In experiments on Pd3B (Pnma), the band gap is 0 eV (metallic, no gap). r²SCAN+DMFT at 600 K with a fixed double counting, paramagnetic predicts that Pd3B in Pnma has an energy gap from paramagnetic DMFT of 0.0 eV and a DMFT mass enhancement of 1.03.
PBEsol+DMFT at 600 K with a fixed double counting, paramagnetic predicts that V8BC13H13Se16 in P3 (double counting: fixed, bands: pbesol, kelvin: 600) has an energy gap from paramagnetic DMFT of 0.0 eV, a DMFT mass enhancement of 1.67, a DMFT Sommerfeld coefficient per mole of formula units of 115.1 mJ/(mol K²), a largest long-time local moment (z component, paramagnetic DMFT) of 0.76 Bohr magnetons and a largest equal-time local moment along one axis in DMFT of 1.96 Bohr magnetons.